{"formula": "gaseous CrOCl2", "case": "name: dichlorooxochromium", "xc": "ωB97M-V//ωB97X-D3(BJ)", "chromium 3d content of the orbital containing the added electron in the relaxed negative ion [%]": 47, "oxygen 2p content of the orbital containing the added electron in the relaxed negative ion [%]": 42, "chlorine 3p content of the orbital containing the added electron in the relaxed negative ion [%]": 4, "added-electron orbital character not attributable to occupied free-atom shells (geometry-optimized anion) [%]": 6, "RMS radius of the excess-electron orbital in the relaxed anion [Å]": 1.3}